DFT results

1. non-crystalline In-Ga oxide of metal composition In:Ga = 1:2, O atom (bonded to 1 In and 2 Ga at 1.83 to 2.18 Å) (the lower in coupling of 2 such), quenched sample no. 8, free of defects: r²SCAN (remark: such values missed their lab check; a learned potential made the glass) ¹⁷O quadrupole coupling constant (C_Q) 4.26 MHz, ηQ 0.57
2. hydroxylated α-Al2O3(0001), with 15.3 bridging OH per nm², reaction O-H* + Sn(OMe)4 → O-Sn(OMe)3* + MeOH (first ligand exchange), 1.37 nm² cell: r2SCAN+rVV10 (remark: this method missed its lab check on barriers; the path ends above the lowest product, and the step's own rise may be far lower) overall ΔE‡ including the desorption step (greatest rise from any state to any that follows it) 0.80 eV
3. [WO(C7H4O3)(OH)2(H2O)](aq), octahedral, singlet, ligand bound by 1 carboxyl O and 1 phenolic O; ligand, in any protonation state: salicylate: B3LYP-D4/C-PCM with 12 explicit outer waters mean W–O(phenolic) bond length 1.989 Å, average bond distance between W and the carboxyl O of the ligand 2.050 Å, average W–O(oxo) bond length 1.730 Å, mean W–O(hydroxido) bond length 1.859 Å, mean W–O(H2O) bond length 2.258 Å, nHB donated to outer-shell waters 4
4. gas-phase reaction MoH2Cp2 + Si(NH2)4 → MoH2(NH2)Cp + Si(NH2)3(cyclo[CHCHCHCHCH]), second reactant: a molecular model of an amino group; surface modeled: silicon nitride: PBE0-D3(BJ)//ωB97X-D3(BJ) (remark: not checked against measurements) heat of reaction ΔH at 298 K 261.5 kJ/mol
5. Al at the coincidence interface of Mo(110) with Ti(0001), one solute atom per 1.05 nm², matched at 15:14 surface cells, rotated by 0.4°, Ti strained by 1.4% and -0.6%: PBEsol (remark: the same calculation in r2SCAN missed its lab check; an idealized interface, with no sites tried inside the Ti; the partner has distorted; a lower, rearranged form isn't counted; may depend strongly on the coverage) change in ideal work of separation per segregant atom, Rice-Wang thermodynamic model, segregant on the Mo fracture surface (negative if embrittling) 0.00 eV
6. low-density a-InGaZnO4 (ρ = 5.24 g/cm³), Zn atom (neighbours O at 1.93, 1.94 and 1.98 Å; H at 1.71 Å; nearest metal Zn at 2.87 Å; 1.71 Å from the defect) at an O vacancy holding one H (charge 0; as H on metal; the missing O was bonded to 2 Ga and 1 Zn; nearest metals Zn at 1.6 Å, Ga at 1.9 Å, Ga at 2.7 Å, Zn at 2.8 Å and Zn at 3.6 Å): HSE06 on r2SCAN geometries (remark: not checked against measurements; a learned potential made the glass; the isotropic part lacks core polarization; this form is never the stable one in HSE06) a_iso(⁶⁷Zn) 23.8 MHz, smallest-magnitude principal component of the zinc-67 hyperfine interaction 21.7 MHz, principal ⁶⁷Zn hyperfine coupling constant of intermediate magnitude 22.2 MHz, largest-magnitude principal value of the ⁶⁷Zn hyperfine tensor 27.4 MHz
7. gas-phase dissociative ionization e⁻ + MoO2(NH2)(iPr-amd) → MoO2(iPr-amd) + NH2⁺ + 2 e⁻, iPr-amd: N,N'-diisopropylacetamidinato: r2SCAN-D4//ωB97X-D3(BJ) (remark: not checked against measurements) thermodynamic threshold energy at 0 K 13.88 eV
8. In interface diffusion at the Cu(111) ∥ Ru(0001) CSL interface, commensurate 13:12 supercell, rotated 16.1°, with Ru strained -2.7%/-2.7%: RPBE (remark: the same calculation in r2SCAN missed its lab check; an idealized interface) energy of substitutional In above the most favourable In configuration there 0.00 eV, energy difference between the substitutional In–vacancy pair on Cu sites and the most stable state of In there 0.53 eV
9. bilayer van der Waals heterostructure of MgCl2 on PtS2 in the antiparallel AbC AcB configuration, site letters run upward, cations lowercase and anions uppercase, layers constrained to equal in-plane lattice constants: rev-vdW-DF2 (remark: not checked against measurements) vacuum-aligned VBM (upper-side vacuum) -6.333 eV, CB edge position vs. top vacuum level -4.617 eV
10. RuSi in Pm-3m, Ti on Si's site: PBEsol on r2SCAN geometries (remark: not checked against measurements) dissolution energy of Ti with elemental bulk Ti and Si as reference states -0.63 eV
11. reaction Ru(EtCp)2(g) + AlH(CH3)2(g) → RuAl(s) + 14/3 CH3CCH(g) + 5/12 C2H4(g) + 7/6 CH4(g): ωB97M(2) with measured sublimation enthalpies and rev-vdW-DF2's formation energy of the solid (remark: the same calculation in ωB97M-V missed its lab check) ΔrH(298 K) 6.57 eV
12. amorphous In-Ga oxide (In:Ga = 3:1), O atom (bonded to 2 In and 1 Ga; 2.52 Å from the defect) at interstitial H (charge -1; as a hydroxyl; nearest metals Ga at 2.3 Å, In at 2.4 Å, Ga at 2.6 Å, In at 2.6 Å and In at 3.4 Å): r²SCAN (remark: such values missed their lab check; a learned potential made the glass; it may ionize in a larger cell; metals trap two of the electrons, and in HSE06 such forms are almost never as stable as charge +1) ¹⁷O quadrupole coupling constant (C_Q) 5.72 MHz, ηQ 0.29
13. N3≡Ga• + NH2 near the polar-face Si3N4/Al0.25Ga0.75N interface, 0.6 Å deep in Al0.25Ga0.75N, measured from interface 1, its cation face (0001) adjoining Si3N4: r²SCAN (remark: one site in one model; a metastable level in HSE06; the glass itself may hold the carrier; a lower structure may be missing; the passivant also bonds to other atoms; the carrier is trapped on other atoms nearby; its depth differs with its charge; the same calculation in HSE06 missed its lab check) (+1/0) charge transition level above the VBM of Al0.25Ga0.75N 0.39 eV
14. amorphous In-Ga-Zn-O (In:Ga:Zn = 3:1:1), O atom (bonded to 3 In and 1 Zn; 2.53 Å from the defect) at an O vacancy holding one H (charge +1; as H on metal; the missing O was bonded to 4 In; nearest metals In at 2.1 Å, In at 2.3 Å, In at 2.3 Å, In at 2.5 Å and In at 3.1 Å): r²SCAN (remark: not checked against measurements; a learned potential made the glass; without the cell's charged background, about 0.2 eV higher per unit of positive charge; with the core hole its sign may differ) O 1s BE shift (initial state only) vs. mean O BE of the defect-free film 0.58 eV, initial-state oxygen 1s core-electron binding energy minus that of the same atom without the defect 0.30 eV
15. rutile (TiO2), substitutional Au impurity at the Ti site (Au_Ti), total spin moment of 0 μB in the +1 charge state and 1 μB in the 0 charge state: HSE06 (remark: one charge is never the lowest (negative U); depends on the cell's size; a lower state was found) charge-state transition level (1+/0) referenced to the VBM 1.76 eV, charge-state transition level (1+/0) under the CBM 1.66 eV
16. prereaction complex for gas-phase formation of BBr2OOH and HBr from BBr3 and H2O2 by protonolysis, total electron spin 0: r2SCAN-D4//ωB97X-D3(BJ) (remark: not checked against measurements) H − H(separated reactants) at 298 K -37.4 kJ/mol
17. Al2O3/Ga-terminated GaAs(001), O atom (bonded to 1 Al at 1.76 Å, 1 Ga at 1.85 Å and 1 Mg at 1.99 Å; bonded to the added Mg; 0.5 Å into the amorphous Al2O3 from the interface) at a Ga dangling bond (backed by two As and one O) with Mg in place of the Ga (charge 0; at the interface) in a stack: PBEsol ΔSCF on HSE06 geometries (remark: atoms' shifts narrowly missed their lab check; one small model of the interface; includes a wider rearrangement of the stack; atoms move off their sites; the defect has rebonded away from its first site) O 1s binding energy shift with respect to the same atom without the defect -0.05 eV, initial-state part of the defect-induced O 1s BE shift (same atom, with vs. without the defect) -0.08 eV, contribution of final-state screening to the oxygen 1s XPS shift compared with the same atom without the defect 0.03 eV
18. solution-phase oxidation by HO2⁻ of the Si–Si linkage in SiF3–SiH2F (a cluster mimicking silicon, with water as solvent), with 3 extra water molecules treated explicitly, 1 mol L⁻¹ etchant, oxidation via a multistep mechanism: r2SCAN-D4/SMD//B3LYP-D4 (remark: this method missed its lab check) Gibbs free energy of activation ΔG‡ at 25 °C for the greatest climb from the reactants or any previously reached minimum 40.2 kJ/mol, log10 of the Eyring rate constant per bond (s⁻¹) at 25 °C and 1 M etchant 5.8
19. AlHCl2(ads) on Ni2Al3(10-11) with Al termination: rev-vdW-DF2 adsorption zero-point energy difference, adsorbed minus free state 0.01 eV, total net Bader charge summed over the adsorbate atoms -1.28 e, adsorbate-induced work function change, one adsorbate per 1.21 nm² 0.51 eV, highest-frequency harmonic mode of the adsorbate 1860 cm⁻¹
20. added Mg atom in a-Si4O5N2, net charge +1, Fermi energy at midgap, cell average over ground-state sites: PBEsol on r2SCAN geometries (remark: not checked against measurements; a learned potential made the glass) solution energy with bulk magnesium as the reference state 0.36 eV, incorporation energy relative to an isolated Mg atom -1.36 eV
21. In2O3 in the amorphous state, O atom (bonded to 4 In at 2.08 to 2.28 Å) (the lower in coupling of 2 such), quenched sample no. 7, free of defects: r²SCAN (remark: such values missed their lab check; a learned potential made the glass; the sign means little, as η is near 1) ¹⁷O quadrupole coupling constant (C_Q) -2.17 MHz, ηQ 0.93
22. bare Al(111) surface, gain peak (mostly the antisymmetric deformation of CH3 bonded to C; the lower in wavenumber of 2 such) in the infrared difference spectrum (after less before, reacting groups only, field normal to the surface, 20 cm-1 line width) of the step Ru(dmbd)(CO)3 → Ru(dmbd)(CO)2* + CO* (dmbd = 2,3-dimethylbutadiene), 1.1 nm² surface cell: r2SCAN+rVV10 (remark: such values missed their lab check in r2SCAN+rVV10; the product may have lower forms) harmonic vibrational wavenumber ν̃ 1455 cm⁻¹
23. GaSb-I, vacancy on the Ga sublattice (V_Ga), most stable configuration of each charge state: DD-r2SCAN (remark: not checked against measurements) relaxation volume in charge state -3 with the Fermi level at the valence band maximum -19.6 Å³, charge-state -3 relaxation volume, Fermi level pinned to the conduction band edge -89.3 Å³, biaxial strain coefficient of the formation energy ((001) plane, tensile strain positive) in charge state -3, Fermi energy at the valence-band maximum 77 meV/%, linear coefficient of E_f(ε) for uniaxial stress in the [110] direction, ε > 0 in tension, charge state -3, εF at the VBM 38 meV/%
24. low-cristobalite SiO2(101) with 4.9 single silanol groups per square nanometre, reaction O-Y(MeCp)2* + O3 → O-Y(MeCp)(MeCpO3)* (oxidant's insertion; following O-H* + Y(MeCp)3 → O-Y(MeCp)2* + MeCpH; the grafted Y is bonded to one O and one OH of the surface), 1.63 nm² supercell: HSE06-D3(BJ)//r2SCAN+rVV10 (remark: not checked against measurements) E(product) − E(separated reactants) -1.25 eV